DFT results

La replacing Sr in SrCaSiO₄ [No. 62] was studied in the study of a defect (r2SCAN, against HSE06's band edges, with one trapped carrier's self-interaction removed), where its ΔHf of the defect at EF = E_VBM + Eg/2 in its most favorable growth limit equals -1.24 eV.
Within the study of a defect (r2SCAN, against HSE06's band edges), interstitial Cl in MgSiO₃ [No. 60] is found to have a ΔHf of the defect at EF = E_VBM + Eg/2 in its most favorable growth limit of 3.29 eV and an E_f(Cl_i) at EF = E_VBM + Eg/2 with μ_Cl at its elemental value of 2.09 eV.
Within the study of a defect (r2SCAN, against HSE06's band edges, with one trapped carrier's self-interaction removed), Pb replacing Bi in Ag₃BiCl₆ [No. 148] is found to have a ΔHf of the defect at EF = E_VBM + Eg/2 in its most favorable growth limit of 0.10 eV.
Interstitial H in Cu₄Ga₃AlTe₈ [No. 81] was studied in the study of a defect (r2SCAN+rVV10, against HSE06's band edges), where its ΔHf of the defect at EF = E_VBM + Eg/2 in its most favorable growth limit equals 1.83 eV.